compound; space group; method; remark; result
Ba2MnSi2O7; P-421m; r²SCAN+U and HSE06; signs depend on the cell's orientation; "piezoelectric stress coefficient (e14) 0.03 C/m²; piezoelectric stress coefficient (e36) -0.13 C/m²"
tetragonal Ag2IrMg2; I4/mmm, tetragonal; r2SCAN; -; "plasma energy (a) 6.0 eV; plasma energy (c) 6.5 eV"
ilmenite-type NiO3Ti; -; PBEsol+U; -; "strongest infrared line 535 cm-1; strongest infrared line's intensity 1937 km/mol; total infrared intensity 5939 km/mol; highest polar longitudinal frequency 760 cm-1"
monoclinic CaO6RhY2; P21/c, monoclinic; r2SCAN; has imaginary modes; most imaginary phonon frequency -41 cm-1